{"compound": "methylated a-SiO2 (SiOCH model) with 2.8 Si-CH3 and 1.4 OH per nm²", "system": "reaction O-H* + Si(nPr)(OMe)3 → O-Si(nPr)(OMe)2* + MeOH (Si(nPr)(OMe)3 = trimethoxy(propyl)silane), cell footprint 1.45 nm², gas pressure set to 10 Pa", "method": "transition-state theory on rev-vdW-DF2//r²SCAN+rVV10", "remark": "this method missed its lab check on sticking probabilities; one patch of a glass that a learned potential made; the saddle covers only part of the step; the slab may have a lower form", "log10 of the net turnover frequency in s⁻¹ at 150 °C, neglecting competing reactions": -8.5, "log10 of the net turnover frequency in s⁻¹ at 250 °C, neglecting competing reactions": -7.8, "log10 of the net turnover frequency in s⁻¹ at 350 °C, neglecting competing reactions": -7.3, "log10 of the net turnover frequency in s⁻¹ at 450 °C, neglecting competing reactions": -7.0}